Calculated properties

SnPtS4 (C2/m) (biaxially strained by +1.5% in the (001) plane) was studied in PBE+D3(BJ), where its lowest optical phonon at the zone centre (negative if imaginary) equals 94.70 cm⁻¹. A sheet of HAlO2 was studied in DFT-PBEsol, where its mean electron mass equals 0.66 m_e.